Compound & Space group & Case & Theory & Remark & Result \\
\hline
WRh$_3$ & P6$_3$/mmc & - & optB88-vdW & - & density of states within about 0.4 eV of the Fermi energy 0.698 states/eV per atom \\
Ag$_3$BrI$_2$(010) & Imm2 & 13.5 Å slab & r2SCAN+D4 & - & calculated bandgap energy 1.95 eV \\
Zr$_6$Ga$_2$Al & - & slab model of the (10$\bar{1}$0) surface, about 13 Å thick, orientation given in the ordered crystal's axes, with silicon in place of the outermost gallium & LDA & - & density of states within about 0.2 eV of the Fermi energy 1.251 states/eV per atom \\
RhNi3 & I4/mmm & (100) surface, 7.1 Å film & HSEsol & doubtful: the cells may be in different spin or electronic states, so their differences needn't come from the stated change & density of states within about 0.2 eV of the Fermi energy 0.250 states/eV per atom; spin polarisation of the electronic states near the Fermi level -9.38 %; highest spin magnetic moment among all atomic sites 1.127 Bohr magnetons \\